Calculated properties

orthorhombic Sc2Ba2O5 (No. 55) by a search for surface states (r2SCAN) (remark: may differ on a face or cut of like energy) => calculated intrusion of empty surface bands into the bulk gap 0.30 eV, calculated in-gap extent of occupied surface states above the bulk VBM 0.01 eV, calculated energy range of the band gap covered by surface states 0.31 eV
tetragonal SnCdTl2Te4 (No. 121) by a search for surface states (r2SCAN+rVV10) (remark: may differ on a face or cut of like energy; a narrow gap among heavy atoms, without spin-orbit coupling) => calculated intrusion of empty surface bands into the bulk gap 0.00 eV, calculated in-gap extent of occupied surface states above the bulk VBM 0.00 eV, calculated energy range of the band gap covered by surface states 0.00 eV
orthorhombic HfCuTlSe3 (No. 63) by a search for surface states (r2SCAN) (remark: a narrow gap among heavy atoms, without spin-orbit coupling) => calculated intrusion of empty surface bands into the bulk gap 0.02 eV, calculated in-gap extent of occupied surface states above the bulk VBM 0.04 eV, calculated energy range of the band gap covered by surface states 0.06 eV
wurtzite-stannite ZnCu2GeS4 by a search for surface states (r2SCAN) => calculated intrusion of empty surface bands into the bulk gap 0.00 eV, calculated in-gap extent of occupied surface states above the bulk VBM 0.02 eV, calculated energy range of the band gap covered by surface states 0.02 eV